| formula | space group | case | theory | result |
|---|---|---|---|---|
| Cu₃Al | Pmmn, #59 | free-standing [001] nanowire (d = 0.98 nm), 28-atom periodic unit of composition Al₇Cu₂₁, a shorter than b | r2SCAN | fractional coordination loss 1 − ⟨Z⟩/Z_bulk of the ideal cut (neighbors within 3.08 Å) 25 %; proportion of under-coordinated atoms in the unrelaxed, as-cut geometry 71 % |
| OsAl | Pm-3m, #221 | free-standing [111] nanowire (d = 0.96 nm), Al₁₄Os₁₄ per period, 28 atoms in total | r2SCAN | fractional coordination loss 1 − ⟨Z⟩/Z_bulk of the ideal cut (neighbors within 3.12 Å) 27 %; proportion of under-coordinated atoms in the unrelaxed, as-cut geometry 71 % |
| NiSi | Pnma | free-standing 1.51 nm diameter [001] nanowire, 84 atoms per repeat, as Ni42Si42 | r2SCAN | fractional coordination loss 1 − ⟨Z⟩/Z_bulk of the ideal cut (neighbors within 2.72 Å) 16 %; proportion of under-coordinated atoms in the unrelaxed, as-cut geometry 46 % |
| Al₃Hf | I4/mmm, #139 | free-standing [100] nanowire (d = 0.62 nm), tI8 D0₂₂ lattice, 7 atoms per period along the axis, as Al₅Hf₂ | r2SCAN | fractional coordination loss 1 − ⟨Z⟩/Z_bulk of the ideal cut (neighbors within 3.33 Å) 48 %; proportion of under-coordinated atoms in the unrelaxed, as-cut geometry 100 % |